Calculated properties

When rock-salt SrO (Fm-3m) (+2.25% biaxial strain in the (001) plane, other dimensions held) is calculated with GW (G₀W₀@PBE), the computed smallest direct gap is 5.053 eV. Experiment gives unstrained SrO (NaCl structure, Fm-3m) a smallest direct gap of 5.79 eV (2 K, at X).
When O3-NaCoO₂ is calculated with GLLB-SC (remark: doubtful), the harmonic average of the effective mass of holes over crystal directions is 3.902 m_e.
When SrZnSbF (P4/nmm) is calculated with DFT (PBEsol), the enthalpy of formation is -1.79 eV per atom.
We ran PET-OMAD-S (machine-learned potential) on calcium ruthenium arsenide (CaRu₂As₂) (I4/mmm) and found that its Voigt–Reuss–Hill shear modulus is 55.53 GPa, its Young's modulus (Voigt–Reuss–Hill average) is 141.3 GPa, its elastic stiffness coefficient c11 is 205.4 GPa, its elastic stiffness coefficient c12 is 71.79 GPa, its elastic stiffness coefficient c13 is 65.13 GPa and its elastic stiffness coefficient c33 is 135.3 GPa.